Simulation summary

crystal, space group, system, theory, result
CdCl2, -, "sheet, +1.6% biaxial strain in its plane", DFT (PBEsol), ionisation energy 7.98 eV
Cd₄SSeTe₂, No. 6, P = 2 GPa, PBE+D3, hole eff. mass (directional harmonic avg.) 0.152 m_e
InSbSeTe₂, -, "2D slab, at the lattice parameters of BiSbSeTe₂", HSE06 hybrid DFT, ionisation energy 5.38 eV
AlInMgO₄, No. 160, P = 6 GPa, DFT (PBEsol), calculated E_gap 2.79 eV
SnHgMgGeO₆, No. 146, -, SevenNet-l3i5 (machine-learned potential), atomic volume 11.9 Å³ per atom
Al₃Ga, No. 12, (001) plane strained biaxially by +1.5%, DFT (PBE), calculated E_gap 0.00 eV
Ru4Mo3, R-3m, -, PET-OMat-S (machine-learned potential), c44 90.58 GPa; VRH Poisson's ratio 0.326; longitudinal sound velocity v_l (polycrystalline) 6.021 km/s; polycrystalline shear wave velocity 3.062 km/s; Debye temperature from elastic constants 417.5 K
Pb3Cd2Se5, C2/m, +2% biaxial strain in the (001) plane, DFT (PBEsol), "calculated direct gap E_g,dir 0.960 eV"